Simulation summary

When W on Hf's site next to interstitial H in monoclinic HfO2 (P21/c) (charge -1, C1 symmetry) is calculated with RPBE at r2SCAN's lattice, the H-W bond distance at the defect site is 1.675 Å.